First-principles data

* interstitial C at the 31° (-5 -3 4)/(-3 2 1) asymmetric grain boundary in θ-CuAl2, site no. 86 of 95 in order of increasing energy from a machine-learning potential, 0.91 solutes per nm²: RPBE (remark: not checked against measurements) segregation energy with the solute's ground-state site in bulk CuAl2 taken as zero (negative when bound) 0.86 eV